BaTiO₃ (barium titanate) (space group C2/c), (010) slab, 10.8 Å thick film
functional: HSE06
computed direct band gap: 5.108 eV
experiment: bulk BaTiO3 (tetragonal, P4mm): smallest direct gap 3.05 eV (single crystal, 298 K, from k^2 extrapolation, optical absorption edge)

Al4GaP3As2 (space group Cm), (010) surface, 5.9 Å film
functional: HSE06
computed direct band gap: 1.226 eV

Al₄InPSb₄ (space group I4̄), (100) slab, 19.2 Å thick film
functional: HSE12
computed direct band gap: 1.442 eV

CoCuS₂, (112̄0) slab, approximately 12 Å thick, indexed in the unit cell of the ordered structure
functional: HSE06
computed direct band gap: 1.471 eV